| Formula | Symmetry | Functional | Volume [Å³/atom] |
|---|---|---|---|
| AsB₂Ga₂P₃ | Pm, #6 | r²SCAN | 16 |